First-principles data

| crystal | space group | functional | number of electrons in occupied 4d states per Nb atom | occupied Nb 4d band centre relative to the VBM [eV] | number of electrons in occupied 4s states per As atom | occupied As 4s band centre relative to the VBM [eV] | number of electrons in occupied 4p states per As atom | occupied As 4p band centre relative to the VBM [eV] |
|---|---|---|---|---|---|---|---|---|
| Nb9O21(AsO4) | C2 | r²SCAN | 2.5 | -3.64 | 0.5 | -8.59 | 1.1 | -4.93 |